DFT results

Q: What does r2SCAN give for tetragonal Co1 Pd1 Sn4 in P4/mmm, tetragonal?
A: The electronic DOS in a window of about ±0.2 eV centered on the Fermi energy is 0.396 states/eV per atom.

Task: estimate the PBEsol result for orthorhombic ordered W1.5Mo0.5Ru in Cmmm, orthorhombic.
Answer: electronic DOS in a window of about ±0.2 eV centered on the Fermi energy 0.785 states/eV per atom, intraband plasma frequency ωp (isotropic average) 4.650 eV and orientation-averaged ρλ product 9.657 10⁻¹⁶ Ω m²